α-cristobalite SiO2(101) with 4.9 Q3 silanols (single Si-OH) per nm², reaction O-Ta(NMe2)4* + O3 → O-Ta(NMe2)3(NMeCH2-OOOH)* (oxidant's insertion; following O-H* + Ta(NMe2)5 → O-Ta(NMe2)4* + HNMe2; the grafted Ta is bonded to one O of the surface), surface cell area 1.63 nm²; rev-vdW-DF2//r2SCAN+rVV10 (remark: not checked against measurements; an electron probably moves on adsorption; the surface has already gained unpaired spins); adsorption energy prior to reaction, negative for binding -1.36 eV
β-Si3N4(0001) substrate with reactive-site densities of 6.0 NH2/nm² and 6.0 NH/nm², reaction N-SiH2(NHtBu)* + NH2 → N-SiH2(NH2)* + NHtBu (ligand's substitution by a radical; following N-H* + SiH2(NHtBu)2 → N-SiH2(NHtBu)* + tBuNH2; the grafted Si is bonded to one NH of the surface), surface cell area 1.50 nm²; rev-vdW-DF2//r2SCAN+rVV10 (remark: not checked against measurements; the surface has already gained unpaired spins); adsorption energy prior to reaction, negative for binding -0.51 eV
diamond(001)-2×1 with the rest of the surface covered by H, reaction NH3(g) → NH2* + H* (dissociative adsorption) at the two atoms of one dimer (bare C and bare C), surface cell area 1.01 nm²; rev-vdW-DF2//r2SCAN+rVV10 (remark: not checked against measurements); adsorption energy prior to reaction, negative for binding -0.21 eV; energy of reaction, from isolated reactants to product -2.70 eV
H-covered GaN(0001)-2×2 with N adatoms, reaction AlCl3(g) + H* → AlCl2* + HCl(g) (exchange with a surface group; the molecule's Cl atom bonds to the surface group's H atom, and the rest of the molecule stays on the surface) at a surface N adatom, 1.05 nm² cell; HSE06-D3(BJ)//r2SCAN+rVV10 (remark: not checked against measurements); adsorption energy prior to reaction, negative for binding -3.77 eV; reaction energy from separated reactants to separated products 0.08 eV
Ge(100)-(2×1), with one H on each dimer atom, reaction Ge-H* + Ta(NMe2)5 → Ge-Ta(NMe2)4* + HNMe2 (ligand exchange on a hydrogen-ended surface), 1.28 nm² cell; rev-vdW-DF2//r2SCAN+rVV10 (remark: not checked against measurements); adsorption energy prior to reaction, negative for binding -0.73 eV; reaction energy from separated reactants to separated products -0.61 eV
hydroxylated monoclinic HfO2(-111), with 2.3 terminal OH and 2.3 bridging OH per nm², reaction O-H* + TiI4 → O-TiI3* + HI (first ligand exchange), 1.31 nm² cell; rev-vdW-DF2//r2SCAN+rVV10 (remark: not checked against measurements); adsorption energy prior to reaction (negative values indicate binding) -1.53 eV; reaction energy from separated reactants to separated products -1.24 eV; overall reaction energy at the most favourable site found (isolated reactants → isolated products) -1.32 eV; reaction energy ΔEr before product desorption, referenced to the separated reactants -1.93 eV; energy required to desorb the gaseous product 0.69 eV
Si(100)-(2×1), with one H on each dimer atom, etch step (*Si)2(*SiH)Si• + CH3Cl(g) → (*Si)2(*SiH)SiCl + CH3(g) (the dangling bond taking Cl from CH3Cl), 1.18 nm² cell; HSE06-D3(BJ)//r2SCAN+rVV10 (remark: not checked against measurements); pre-reaction adsorption energy (negative = favorable) -0.28 eV; reaction energy from separated reactants to separated products -0.48 eV; reaction energy before product desorption (relative to isolated reactants) -0.55 eV; E_des of the gaseous product 0.07 eV
clean GaP(110) slab, etch step *PH + HF(g) → F (on 1 Ga) + *PH-H (HF splitting its H-F bond; once the site has reacted with 1 HF), surface unit cell of 1.25 nm²; HSE06-D3(BJ)//r2SCAN+rVV10 (remark: not checked against measurements); pre-reaction adsorption energy, negative for a bound state -0.95 eV; reaction energy referenced to the separated reactants 0.16 eV
non-crystalline Si2N2O with functional groups at areal densities of 1.7 nm⁻² (NH2), 3.4 nm⁻² (OH) and 3.4 nm⁻² (NH), etch step (*NH)2(*O)Si(OH) + H2O(g) → (*NH)(*O)Si(OH)2 + *NH2 (H2O breaking the Si-N back bond, with a neighbouring group of the surface as the proton's relay), Si site with initial bond lengths Si-O 1.62, 1.66 Å and Si-N 1.70, 1.73 Å, breaking the 1.73 Å bond, 1.18 nm² cell; r2SCAN+rVV10 (remark: not checked against measurements; one patch of a glass that a learned potential made; one site of one small amorphous model; the surface is metastable, as it has a lower form); pre-reaction adsorption energy (negative = favorable) -0.74 eV; ΔE_rxn (separated reactants → product, best site found) -1.04 eV
hydroxylated monoclinic ZrO2(-111), with 4.5 bridging OH per nm², reaction O-H* + Ti(OiPr)4 → O-Ti(OiPr)3* + iPrOH (first ligand exchange), 1.33 nm² cell; r2SCAN+rVV10 (remark: not checked against measurements; includes a rearrangement of the surface); adsorption energy prior to reaction (negative values indicate binding) -3.45 eV
fluorinated wurtzite ZnO(10-10), with 11.9 F per nm², ligand transfer F* + B(OCH3)3 → OCH3* + BF(OCH3)2, which hands OCH3 to a top Zn atom (originally bonded to 4 F and 1 O), 1.34 nm² cell; ωB97M-V//r2SCAN+rVV10 (remark: not checked against measurements; the surface is metastable, as it has a lower form); pre-reaction adsorption energy, negative for a bound state -1.48 eV; reaction energy from the separated reactants to the separated products -0.22 eV; ΔE from separated reactants to adsorbed products, prior to desorption -0.63 eV; energy change on desorption of the gaseous product 0.41 eV
TiN(111) capped by a complete NH layer occupying the next N layer's sites, reaction N-H* + Hf(NEtMe)4 → N-Hf(NEtMe)3* + HNEtMe (first ligand exchange), surface cell area 0.93 nm²; r2SCAN+rVV10 (remark: not checked against measurements); adsorption energy prior to reaction, negative for binding -1.21 eV; reaction energy from separated reactants to separated products -0.87 eV; reaction energy from separated reactants to separated products, best site found -1.66 eV; energy of the adsorbed products relative to the separated reactants, before desorption -0.21 eV
H-covered Ge(001)-2×1, reaction BCl3(g) + H* → BCl2* + HCl(g) (exchange with a surface group; the two bonds swap partners) at a surface Sn atom next to Ge, 2.56 nm² cell; ωB97M-V//r2SCAN+rVV10 (remark: not checked against measurements); adsorption energy prior to reaction, negative for binding -0.35 eV; reaction energy from separated reactants to separated products 0.57 eV; energy of the adsorbed products relative to the separated reactants, before desorption 0.32 eV; ΔE_des of the gaseous product 0.25 eV
hydroxylated anatase TiO2(001), with 4.7 terminal OH per nm², reaction O-H* + SiH2Cl2 → O-SiH2Cl* + HCl (first ligand exchange), 1.28 nm² cell; HSE06-D3(BJ)//r2SCAN+rVV10 (remark: not checked against measurements; a more strongly bound state lies off this path); adsorption energy prior to reaction, negative for binding -0.57 eV
a-ZrF4, ligand transfer F* + Hhfac → hfac* + HF, which hands hfac to a top Zr atom (originally bonded to 6 F), surface unit cell of 1.39 nm²; ωB97M-V//r2SCAN+rVV10 (remark: not checked against measurements; one site of one small amorphous model); pre-reaction adsorption energy, negative for a bound state -1.26 eV; ΔE from separated reactants to adsorbed products, prior to desorption -0.73 eV; energy of reaction from isolated reactants to desorbed products, with the surface in its most stable structure found -0.31 eV
α-AlF3(01-12), six-coordinated site, ligand transfer F* + BBr3 → Br* + BFBr2, which hands Br to a top Al atom (originally bonded to 6 F), surface unit cell of 1.92 nm²; RPBE//r2SCAN+rVV10 (remark: not checked against measurements); pre-reaction adsorption energy, negative for a bound state 0.24 eV; reaction energy from the separated reactants to the separated products -0.14 eV; ΔE from separated reactants to adsorbed products, prior to desorption -0.02 eV; energy change on desorption of the gaseous product -0.12 eV